Calculated properties

With HSE06, we obtain for a Zn(Ga) center (site 4 of 4) in rhombohedral Ga4HgSb4Se (R3m) (1 of 16 replaced) a calculated widest gap near the Fermi level of 0.384 eV and a calculated gap between filled and empty levels of 0.000 eV. In experiments on undoped SiC (6H, P63mc), the band gap is 3.05 eV (approximate). Calculations on an O(C) center (site 3 of 3) in 6H-SiC (1 of 24 replaced) with DD-PBE0 (remark: doubtful: the cell, or its vacuum, may be too small for this result) yield a calculated widest gap near the Fermi level of 1.102 eV and a calculated gap between filled and empty levels of 1.102 eV. With HSE06, we obtain for a Ge(Sn) center in a sheet of PtSnO4 (25% Ge doping) a calculated widest gap near the Fermi level of 3.829 eV and a calculated gap between filled and empty levels of 3.829 eV. Calculations on a Sb(S) center (next to 3 Bi) in monoclinic BiScS3 (P21/m) (1 of 24 replaced) with DD-r2SCANH yield a calculated widest gap near the Fermi level of 1.465 eV, a calculated gap between filled and empty levels of 1.465 eV, a net spin moment of the cell of 1 μB and a largest spin moment on one atom of 0.496 μB. When Cd0.75Hg0.25Te (alloy, F-43m) is measured, the optical gap is 1.15 eV (film, electrodeposited as x = 0.72, annealed at 300 C with Hg loss, optical absorption). With HSE06, we obtain for a Zn(Cd) center (site 2 of 2) in orthorhombic HgCd3Te4 (Pmm2) (1 of 12 replaced) a calculated widest gap near the Fermi level of 1.139 eV and a calculated gap between filled and empty levels of 1.139 eV. Calculations on MgGaAlSe3Te (P1) with HSE06 yield a calculated widest gap near the Fermi level of 2.765 eV and a calculated gap between filled and empty levels of 2.765 eV. Calculations on a Sb(Ir) center in cubic IrKCs2F6 (Fm-3m) (1 of 4 replaced) with r2SCAN+rVV10 yield a calculated widest gap near the Fermi level of 3.029 eV and a calculated gap between filled and empty levels of 3.029 eV. In experiments on undoped ZnTe (zinc blende, F-43m), the band gap is 2.25 eV. Calculations on Zn-site vanadium in cubic ZnTe (25% V doping) with revM06 (remark: doubtful) yield a calculated widest gap near the Fermi level of 2.429 eV and a calculated gap between filled and empty levels of 2.429 eV. Measurements on undoped SnPbS2 (Pnma) find an optical gap of 1.05 eV. With optB88-vdW, we obtain for a V(S)[0] center (site 3 of 4) in monoclinic SnPbS2 (C2/m) (periodic cell with 48 atoms) (remark: doubtful: the cells may differ in a second way, such as a distortion that only some of them made, so their differences needn't come from the stated change) a calculated widest gap near the Fermi level of 0.302 eV and a calculated gap between filled and empty levels of 0.302 eV. In experiments on undoped ZrSe2 (1T, P-3m1), the band gap is 1.1 eV. With HSE06+D3(BJ), we obtain for a Bi(Se) center in monoclinic ZrSe2 (C2/m) (1 of 24 replaced) a calculated widest gap near the Fermi level of 0.218 eV and a calculated gap between filled and empty levels of 0.000 eV. Calculations on a neutral H interstitial in SrNiTeO6 (P312) (27-atom cell) with r2SCANh yield a calculated widest gap near the Fermi level of 1.954 eV, a calculated gap between filled and empty levels of 1.954 eV, a net spin moment of the cell of 1 μB and a largest spin moment on one atom of 0.915 μB. With r2SCAN50, we obtain for orthorhombic MoPO4 (Cmcm) (remark: not the ground state) a calculated widest gap near the Fermi level of 6.487 eV, a calculated gap between filled and empty levels of 6.487 eV and a largest spin moment on one atom of 2.060 μB.